Crystal  Space group  Functional  Remark  Result
F-43m GaP(110) on C2/m Al2O3(100)  -  r2SCAN+rVV10 with HSE06 band edges  -  E$_v$(film) - E$_v$(substrate) 1.77 eV; E$_c$(film) - E$_c$(substrate) -2.65 eV
a-SiO$_2$/a-HfO$_2$ (oxide layer: 75% Ba + 25% Bi)  -  DFT (r2SCAN)  a learned potential made the glass  ΔV$_{th}$ -1.26 V; Δt (thickness added to the stack) 3.12 Å; (E − E$_{crystalline}$ oxide) per cation -1.20 eV
Ti2WIn  P4/mmm  DFT (r2SCAN)  -  magnetic moment per atom 0.00 μ_B/atom
YNi$_2$(111)/LiCl(100) stack, fit 2  -  r2SCAN+rVV10  -  minimum atom–atom distance between film and substrate 2.41 Å; interfacial dipole 0.144 eV
PtSn on a ZrO$_2$ substrate  -  DFT (r2SCAN)  a learned potential made the glass; this method failed a lab check: effective work function on HfO₂  effective work function (EWF) 4.40 eV
monoclinic TlSrInO$_4$  P2$_1$/m  DFT (r2SCAN)  -  bulk modulus 132 GPa
ZnTe(110)/AlF$_3$(11$\bar{2}$0) stack  -  r2SCAN+rVV10  -  separation work 0.414 J/m2; minimum atom–atom distance between film and substrate 2.05 Å; interfacial dipole -1.43 eV
1L PtSe$_2$ contacted by graphite  -  r2SCAN+rVV10 with HSE06 band edges  this method failed a lab check: a barrier's change between two contacts, against spectra  E$_c$ − E$_F$ at the interface 0.511 eV; E$_F$ − E$_v$ at the interface 1.23 eV
Ag$_2$BaS$_2$(10$\bar{1}$1)/LiI(100) stack  -  r2SCAN+rVV10  -  separation work 0.420 J/m2; minimum atom–atom distance between film and substrate 2.47 Å; interfacial dipole -0.150 eV
BaF$_2$(111)/CaMg$_2$As$_2$(0001)  -  r2SCAN+rVV10 with HSE06 band edges  -  E$_v$(film) - E$_v$(substrate) -6.48 eV; E$_c$(film) - E$_c$(substrate) 0.513 eV
AgCl(100)/Sr$_2$TiO$_4$(001)  -  r2SCAN+rVV10 with HSE06 band edges  -  E$_v$(film) - E$_v$(substrate) 0.944 eV; E$_c$(film) - E$_c$(substrate) -0.231 eV
delta-WC  -  DFT (r2SCAN)  -  magnetic moment per atom 0.00 μ_B/atom